DFT-HSE06 run on HfO₂:Se in the polar Pca21 orthorhombic phase, 1.56% anion-site substitution, stress-free, Hf32O63Se cell (remark: not checked against measurements) finished: unit-cell parameter a = 5.267 Å, unit-cell parameter b = 5.060 Å, c = 5.075 Å
DFT-PBEsol run on ZnO:Mn (4.17 cat%), layered hexagonal structure with the layers fixed flat, stress-free, one quasi-random Zn46Mn2O48 cell (remark: not checked against measurements) finished: unit-cell parameter a = 3.416 Å, c = 4.487 Å
DFT-PBEsol run on polar orthorhombic Hf₀.₂₅Zr₀.₇₅O₂ (space group 29) with cation-site Ga at 12.5% and compensating O vacancies on 3.12% of the O sublattice, stress-free, one quasi-random Zr21Hf7Ga4O62 cell (remark: not checked against measurements; the polar phase is strongly distorted) finished: unit-cell parameter a = 5.249 Å, unit-cell parameter b = 5.023 Å, c = 5.063 Å
DFT-HSE06 run on Pca2₁ Hf₀.₅Zr₀.₅O₂ with 12.5% Gd on cation sites and 6.25% F on anion sites, stress-free, one quasi-random Hf14Zr14Gd4O60F4 cell (remark: not checked against measurements) finished: unit-cell parameter a = 5.300 Å, unit-cell parameter b = 5.099 Å, c = 5.140 Å